Q: What does MACE-MPA-0 (machine-learned potential) give for YZr8 (space group No. 191)?
A: The stiffness matrix element C44 is 31.81 GPa, the Poisson's ratio ν_H in the Hill approximation is 0.301, the aggregate compressional wave velocity V_P is 4.694 km s⁻¹, the v_t (polycrystal) is 2.506 km s⁻¹ and the θ_D from the mean sound velocity is 289.7 K.

Task: estimate the Stillinger-Weber (force field) result for Cd2Zn3SSe4 (space group No. 160).
Answer: stiffness matrix element C44 27.67 GPa, Poisson's ratio ν_H in the Hill approximation 0.283, aggregate compressional wave velocity V_P 4.503 km s⁻¹, v_t (polycrystal) 2.476 km s⁻¹ and θ_D from the mean sound velocity 284.4 K

Q: What does DFT-PBEsol give for FeNi7 (space group P-6m2)?
A: The stiffness matrix element C44 is 71.82 GPa, the Poisson's ratio ν_H in the Hill approximation is 0.318, the aggregate compressional wave velocity V_P is 6.175 km s⁻¹, the v_t (polycrystal) is 3.191 km s⁻¹ and the θ_D from the mean sound velocity is 485.6 K.

Q: What does PET-MAD-S 1.6 (machine-learned potential) give for Mg3Pb4S7 (space group No. 166)?
A: The stiffness matrix element C44 is 45.93 GPa, the Poisson's ratio ν_H in the Hill approximation is 0.267, the aggregate compressional wave velocity V_P is 4.334 km s⁻¹, the v_t (polycrystal) is 2.444 km s⁻¹ and the θ_D from the mean sound velocity is 286.1 K.

Task: estimate the MACE-MPA-0 (machine-learned potential) result for Nb2Ni2In (space group No. 127).
Answer: stiffness matrix element C44 77.65 GPa, Poisson's ratio ν_H in the Hill approximation 0.343, aggregate compressional wave velocity V_P 5.282 km s⁻¹, v_t (polycrystal) 2.582 km s⁻¹ and θ_D from the mean sound velocity 344.5 K

Task: estimate the DFT-PBEsol result for MnCo3Fe2Ni2 (space group No. 115) (remark: not the ground state).
Answer: stiffness matrix element C44 173.5 GPa, Poisson's ratio ν_H in the Hill approximation 0.314, aggregate compressional wave velocity V_P 7.002 km s⁻¹, v_t (polycrystal) 3.647 km s⁻¹ and θ_D from the mean sound velocity 555.5 K

Q: What does MACE-MPA-0 (machine-learned potential) give for Zr3Ta3In2 (space group No. 107) (on the lattice of Ta3Nb3In2)?
A: The stiffness matrix element C44 is 84.86 GPa, the Poisson's ratio ν_H in the Hill approximation is 0.391, the aggregate compressional wave velocity V_P is 4.765 km s⁻¹, the v_t (polycrystal) is 2.014 km s⁻¹ and the θ_D from the mean sound velocity is 254.2 K.

Task: estimate the SevenNet-0 (machine-learned potential) result for Nb3Au5 (space group No. 123).
Answer: stiffness matrix element C44 31.54 GPa and Poisson's ratio ν_H in the Hill approximation 0.458

Task: estimate the PET-OMat-S (machine-learned potential) result for Hf2Si5C7 (space group No. 160).
Answer: stiffness matrix element C44 23.57 GPa and Poisson's ratio ν_H in the Hill approximation 0.328

Task: estimate the MACE-MPA-0 (machine-learned potential) result for V2GaC (space group No. 194).
Answer: stiffness matrix element C44 111.4 GPa, Poisson's ratio ν_H in the Hill approximation 0.271, aggregate compressional wave velocity V_P 6.890 km s⁻¹, v_t (polycrystal) 3.863 km s⁻¹ and θ_D from the mean sound velocity 559.7 K

Q: What does PET-OMat-S (machine-learned potential) give for Zr4WMn5 (space group P4/mmm)?
A: The stiffness matrix element C44 is 40.40 GPa, the Poisson's ratio ν_H in the Hill approximation is 0.329, the aggregate compressional wave velocity V_P is 5.088 km s⁻¹, the v_t (polycrystal) is 2.569 km s⁻¹ and the θ_D from the mean sound velocity is 343.8 K.

Task: estimate the MACE-MPA-0 (machine-learned potential) result for Ga2Al4N3As3 (space group No. 156).
Answer: stiffness matrix element C44 34.82 GPa, Poisson's ratio ν_H in the Hill approximation 0.342, aggregate compressional wave velocity V_P 5.588 km s⁻¹, v_t (polycrystal) 2.738 km s⁻¹ and θ_D from the mean sound velocity 359.5 K

Task: estimate the WC result for sodium phosphide (space group No. 221).
Answer: stiffness matrix element C44 2.43 GPa, Poisson's ratio ν_H in the Hill approximation 0.298, aggregate compressional wave velocity V_P 4.731 km s⁻¹, v_t (polycrystal) 2.540 km s⁻¹ and θ_D from the mean sound velocity 244.6 K

Q: What does DFT-PBEsol give for MgPbSnTe3 (space group No. 156)?
A: The stiffness matrix element C44 is 34.26 GPa, the Poisson's ratio ν_H in the Hill approximation is 0.278, the aggregate compressional wave velocity V_P is 3.443 km s⁻¹, the v_t (polycrystal) is 1.908 km s⁻¹ and the θ_D from the mean sound velocity is 203.2 K.

Task: estimate the PET-OMat-S (machine-learned potential) result for InGa6As3Sb4 (space group No. 160).
Answer: stiffness matrix element C44 24.90 GPa, Poisson's ratio ν_H in the Hill approximation 0.263, empirically predicted hardness H_V 3.997 GPa, aggregate compressional wave velocity V_P 3.969 km s⁻¹, v_t (polycrystal) 2.250 km s⁻¹ and θ_D from the mean sound velocity 244.6 K

Q: What does SevenNet-l3i5 (machine-learned potential) give for IrCo3Ag (space group No. 160)?
A: The stiffness matrix element C44 is 56.30 GPa, the Poisson's ratio ν_H in the Hill approximation is 0.329, the aggregate compressional wave velocity V_P is 4.895 km s⁻¹, the v_t (polycrystal) is 2.472 km s⁻¹ and the θ_D from the mean sound velocity is 348.1 K.

Q: What does SevenNet-l3i5 (machine-learned potential) give for Pd5CuP (space group No. 123)?
A: The stiffness matrix element C44 is 40.40 GPa, the Poisson's ratio ν_H in the Hill approximation is 0.347, the aggregate compressional wave velocity V_P is 4.602 km s⁻¹, the v_t (polycrystal) is 2.226 km s⁻¹ and the θ_D from the mean sound velocity is 301.7 K.

Q: What does HSE06+D3(BJ) give for VS2H (space group R3m) (on the lattice of NbS2H) (remark: doubtful: the result may have an error that comes from the set-up or the analysis)?
A: The stiffness matrix element C44 is 19.89 GPa.

Q: What does MACE-MPA-0 (machine-learned potential) give for LaSc3O6 (space group R-3)?
A: The stiffness matrix element C44 is 43.15 GPa, the Poisson's ratio ν_H in the Hill approximation is 0.285, the aggregate compressional wave velocity V_P is 6.805 km s⁻¹, the v_t (polycrystal) is 3.732 km s⁻¹ and the θ_D from the mean sound velocity is 510.2 K.

Q: What does DFT-r2SCAN give for L12 Pt3Ge (space group No. 221)?
A: The stiffness matrix element C44 is 59.44 GPa, the Poisson's ratio ν_H in the Hill approximation is 0.393, the aggregate compressional wave velocity V_P is 4.082 km s⁻¹, the v_t (polycrystal) is 1.712 km s⁻¹ and the θ_D from the mean sound velocity is 232.6 K.

Task: estimate the PET-MAD-S 1.6 (machine-learned potential) result for V3NbAl2N2 (space group No. 156).
Answer: stiffness matrix element C44 122.3 GPa, Poisson's ratio ν_H in the Hill approximation 0.243, aggregate compressional wave velocity V_P 7.245 km s⁻¹, v_t (polycrystal) 4.219 km s⁻¹ and θ_D from the mean sound velocity 605.4 K

Q: What does MACE-MPA-0 (machine-learned potential) give for Fe2PtNi3 (space group No. 166)?
A: The stiffness matrix element C44 is 60.65 GPa, the Poisson's ratio ν_H in the Hill approximation is 0.334, the aggregate compressional wave velocity V_P is 5.157 km s⁻¹, the v_t (polycrystal) is 2.576 km s⁻¹ and the θ_D from the mean sound velocity is 374.5 K.

Q: What does PET-OMAD-S (machine-learned potential) give for RbLaSe2 (space group No. 166)?
A: The stiffness matrix element C44 is 20.55 GPa, the Poisson's ratio ν_H in the Hill approximation is 0.282, the aggregate compressional wave velocity V_P is 3.450 km s⁻¹, the v_t (polycrystal) is 1.900 km s⁻¹ and the θ_D from the mean sound velocity is 196.2 K.

Task: estimate the PET-OMAD-S (machine-learned potential) result for In2AlNAs2 (space group No. 164).
Answer: stiffness matrix element C44 49.12 GPa, Poisson's ratio ν_H in the Hill approximation 0.324, aggregate compressional wave velocity V_P 4.591 km s⁻¹, v_t (polycrystal) 2.345 km s⁻¹ and θ_D from the mean sound velocity 300.7 K

Task: estimate the GFN1-xTB (tight binding) result for In2B2Al3P7 (space group R3m).
Answer: stiffness matrix element C44 29.40 GPa, Poisson's ratio ν_H in the Hill approximation 0.340, empirically predicted hardness H_V 4.577 GPa, aggregate compressional wave velocity V_P 6.220 km s⁻¹, v_t (polycrystal) 3.062 km s⁻¹ and θ_D from the mean sound velocity 376.2 K

Q: What does PET-OMat-S (machine-learned potential) give for MgIn2SiN4 (space group I-42m)?
A: The stiffness matrix element C44 is 105.8 GPa, the Poisson's ratio ν_H in the Hill approximation is 0.277, the aggregate compressional wave velocity V_P is 6.712 km s⁻¹, the v_t (polycrystal) is 3.728 km s⁻¹ and the θ_D from the mean sound velocity is 521.6 K.

Task: estimate the PET-OMat-S (machine-learned potential) result for Mn2Ti2CSi2 (space group No. 139).
Answer: stiffness matrix element C44 58.36 GPa, Poisson's ratio ν_H in the Hill approximation 0.277, aggregate compressional wave velocity V_P 7.410 km s⁻¹, v_t (polycrystal) 4.117 km s⁻¹ and θ_D from the mean sound velocity 585.1 K

Q: What does PET-OMAD-S (machine-learned potential) give for LaNa3S3 (space group No. 148)?
A: The stiffness matrix element C44 is 18.40 GPa, the Poisson's ratio ν_H in the Hill approximation is 0.305, the aggregate compressional wave velocity V_P is 4.449 km s⁻¹, the v_t (polycrystal) is 2.359 km s⁻¹ and the θ_D from the mean sound velocity is 266.8 K.

Q: What does PET-OMat-S (machine-learned potential) give for MnCo3Ni12 (space group No. 123)?
A: The stiffness matrix element C44 is 130.4 GPa, the Poisson's ratio ν_H in the Hill approximation is 0.286, the aggregate compressional wave velocity V_P is 5.899 km s⁻¹, the v_t (polycrystal) is 3.231 km s⁻¹ and the θ_D from the mean sound velocity is 483.4 K.

Task: estimate the MACE-MPA-0 (machine-learned potential) result for Nb4P5 (space group No. 87).
Answer: stiffness matrix element C44 50.90 GPa, Poisson's ratio ν_H in the Hill approximation 0.246, aggregate compressional wave velocity V_P 6.021 km s⁻¹, v_t (polycrystal) 3.494 km s⁻¹ and θ_D from the mean sound velocity 451.4 K

Q: What does MACE-MPA-0 (machine-learned potential) give for Ta2MoPt (space group No. 123)?
A: The stiffness matrix element C44 is 63.87 GPa, the Poisson's ratio ν_H in the Hill approximation is 0.365, the aggregate compressional wave velocity V_P is 4.550 km s⁻¹, the v_t (polycrystal) is 2.099 km s⁻¹ and the θ_D from the mean sound velocity is 275.0 K.

Task: estimate the DFT-r2SCAN result for PdB (space group No. 141) (remark: doubtful: the cell is unstable against strain in DFT).
Answer: stiffness matrix element C44 4.15 GPa and Poisson's ratio ν_H in the Hill approximation 0.460